{"formula": "dissociative attachment process e + CF₂ClI → Cl⁻ + CF₂I in the gas phase", "xc": "B2GP-PLYP-D3(BJ)//ωB97X-D3(BJ)", "remark": "not checked against measurements", "thermochemical threshold at 0 K [eV]": -0.24}
{"formula": "gas-phase dissociative ionization e⁻ + MoCl4(OtBu) → MoCl3(OtBu)⁺ + Cl + 2 e⁻", "xc": "PBE0-D3(BJ)//ωB97X-D3(BJ)", "remark": "not checked against measurements", "thermochemical threshold at 0 K [eV]": 10.14}
{"formula": "reaction MnCl(CO)₄(g) + e⁻ → Mn(CO)₄⁺(g) + Cl(g) + 2e⁻", "xc": "ωB97M-V//ωB97X-D3(BJ)", "remark": "not checked against measurements; a ground state's spin is unsure", "thermochemical threshold at 0 K [eV]": 10.50}
{"formula": "gas-phase dissociative ionization e⁻ + Rh(Me-amd)(C2H4) → Rh(Me-amd) + C2H4⁺ + 2 e⁻", "case": "Me-amd: N,N'-dimethylacetamidinato", "xc": "B2GP-PLYP-D3(BJ)//ωB97X-D3(BJ)", "remark": "not checked against measurements; a ground state's spin is unsure; spin-contaminated", "thermochemical threshold at 0 K [eV]": 12.53}
{"formula": "the gas-phase dissociative electron attachment e⁻ + TaCl3(OMe) → TaCl2(OMe)⁻ + Cl", "xc": "PBE0-D3(BJ)//ωB97X-D3(BJ)", "remark": "not checked against measurements", "thermochemical threshold at 0 K [eV]": 3.60}
{"formula": "the gas-phase dissociative ionization e⁻ + TiBr2 → TiBr⁺ + Br + 2 e⁻", "xc": "CCSD(T)//ωB97X-D3(BJ)", "remark": "not checked against measurements", "thermochemical threshold at 0 K [eV]": 11.48}
{"formula": "the gas-phase dissociative electron attachment e⁻ + TiCp(NMe2) → Ti(NMe2) + Cp⁻", "xc": "PBE0-D3(BJ)//ωB97X-D3(BJ)", "remark": "not checked against measurements; a ground state's spin is unsure", "thermochemical threshold at 0 K [eV]": 2.52}
{"formula": "the gas-phase dissociative ionization e⁻ + AlMe(OEt) → Al(OEt)⁺ + CH3 + 2 e⁻", "xc": "B2GP-PLYP-D3(BJ)//ωB97X-D3(BJ)", "remark": "not checked against measurements", "thermochemical threshold at 0 K [eV]": 9.87}
{"formula": "gas-phase ion-pair formation e⁻ + PCl2(NHtBu) → PCl2⁻ + NHtBu⁺ (rearranged) + e⁻", "xc": "ωB97M-V//ωB97X-D3(BJ)", "remark": "not checked against measurements", "thermochemical threshold at 0 K [eV]": 6.64}
{"formula": "the gas-phase ion-pair formation e⁻ + Al(CF3)Cl2 → AlCl2⁺ + CF3⁻ + e⁻", "xc": "ωB97M-V//ωB97X-D3(BJ)", "remark": "not checked against measurements", "thermochemical threshold at 0 K [eV]": 9.28}
{"formula": "the gas-phase dissociative electron attachment e⁻ + IrCp(OH2) → Ir(OH2) + Cp⁻", "xc": "r2SCAN-D4//ωB97X-D3(BJ)", "remark": "not checked against measurements; includes a large, rough spin-orbit shift; a ground state's spin is unsure", "thermochemical threshold at 0 K [eV]": 1.77}
{"formula": "gas-phase dissociative electron attachment e⁻ + Sn(OH)(dmap) → Sn(OH)⁻ + dmap", "case": "dmap: 1-dimethylamino-2-propoxo", "xc": "ωB97M-V//ωB97X-D3(BJ)", "remark": "not checked against measurements", "thermochemical threshold at 0 K [eV]": 3.39}